Computed values

compound	symmetry	case	method	surface energy per unit area [J/m^2]
Sc4Te4Se	C2/m	(31-2) surface	r2SCAN meta-GGA	0.38
Cd3(AsO4)2	P21/c	(210) surface	r²SCAN+rVV10	0.76
Al2Ir3Ta(103) surface	P4/mmm	-	r2SCAN meta-GGA	2.42
zirconium germanate(112) surface	I41/a	-	r²SCAN+rVV10	1.70
Ga3AuSc4(112) surface	P4/mmm	-	r²SCAN+rVV10	1.52
titanium(IV) nitrate(010) surface	P21/c	-	r²SCAN+rVV10	0.12
Zr5Sb3N	P63/mcm	(0001) surface	r2SCAN meta-GGA	1.16
chalcopyrite CdSnP2	I-42d	(103) surface	r2SCAN meta-GGA	0.73